Compound	Space group	Functional	Remark	Mixing energy relative to Ir$_2$BiO$_6$ and Ir$_2$YO$_6$ in the P$\bar{3}$1m structure [meV/atom]
Ir$_4$YBiO$_{12}$	C2/m, #12	HISS	doubtful: this method may have relaxed the cell to another structure than the given one	-2.784